Simulation summary

When a free-standing (-111) slab of monoclinic (P21/c) HfO2 with 6 cation layers (bare, doped with 2 Sc for Hf and 1 O vacancy per 44 Å² cell, dopants in the second cation layer) is calculated with PBEsol on r²SCAN+rVV10 geometries (remark: the same calculation in r2SCAN+rVV10 missed its lab check), the segregation energy from the film's middle (negative if favorable) is -0.085 eV per Sc.